Simulation summary

With HSE06, we obtain for a silicon vacancy (V_Si) near the interface of SiO2 with (001)-oriented Si0.75Ge0.25 coherently strained to silicon (2.0 Å into the Si0.75Ge0.25 from interface 2, site bonded to 4 Si) (remark: one site in one model; one charge is only metastable; a nearby site is lower; a lower state of another sort isn't counted; the defect moves or rebonds away from this site; includes a wider rearrangement of the stack; the carrier is trapped on other atoms nearby; not converged with the cell's size; this method missed its lab check; includes rebonding) a Franck–Condon (vertical) charge transition level, +1 → 0, above the Si0.75Ge0.25 valence band edge of 0.56 eV, a Franck-Condon relaxation energy in charge state 0 after the vertical transition from +1 of 1.83 eV and a mass-weighted distortion ΔQ (+1/0) of 28.1 amu^½ Å.